Calculations on the reaction CH3C(O)CHC(CH2)O* → CH3C(O)CHCCH2* + O* on Si-terminated IrSi(011) (axes b < a < c) precovered with 2.5 OH per nm² (1.57 nm² cell) with harmonic transition-state theory on rev-vdW-DF2 (remark: this method missed its lab check on clean surfaces' barriers) yield a decadic logarithm of the forward rate coefficient in s⁻¹ at 200 °C of 1.1, a decadic logarithm of the forward rate coefficient in s⁻¹ at 300 °C of 3.4, a decadic logarithm of the forward rate coefficient in s⁻¹ at 400 °C of 5.0 and a log10 of the reverse rate constant in s⁻¹ at 300 °C, per site at unit coverages of 8.8.

Calculations on the band of the antisymmetric deformation of CH3 bonded to Si (6 modes per cell) at the reacting site after the step O-H* + SiMe3(NMe2) → O-SiMe3* + HNMe2 on hexagonal La2O3(0001) hydroxylated to 10.0 OH groups per nm² (slab model with a cell area of 1.2 nm²) with PBEsol (remark: such values missed their lab check in r2SCAN+rVV10; one of several forms of this termination; the product may have lower forms) yield a harmonic vibrational frequency (intensity-weighted average) of 1380 1/cm.

With HSE06//r2SCAN+rVV10, we obtain for F/H-terminated AlN(10-10) (F on every top Al, H on every top N) in which 2.2 N nm⁻² have each been exchanged for 3 F (in-plane supercell area: 0.93 nm2) (remark: a rebuilt layer, which a real surface needn't reach) a modification-induced vacuum level shift, measured against the potential deep inside the slab of 0.29 eV.

Calculations on adsorbed SiH3N(CH3)2 on Me-amd-precovered (3.2 nm⁻²) Co/Si-terminated CoSi(100) (1.56 nm² cell, Me-amd: N,N'-dimethylacetamidinate) with RPBE//rev-vdW-DF2 (remark: the same calculation in rev-vdW-DF2 missed its lab check on clean surfaces; it may split as it lands; an adsorbed state may be short-lived; the layer has a lower arrangement that the search missed; the clean surface's cell may differ in width) yield an adsorption energy penalty vs. the clean surface (positive = weaker binding) of 2.10 eV.